Simulation summary

When TaWCN [Pmm2] ((001) plane strained biaxially by -2%) is calculated with DFT-PBEsol, the lattice constant a is 2.791 Å, the lattice constant b is 2.862 Å, the lattice constant c is 5.114 Å, the density is 15.89 g/cm³, the mean distance to the nearest neighbour is 2.174 Å and the shortest distance from Ta to its first shell of neighbours is 2.180 Å.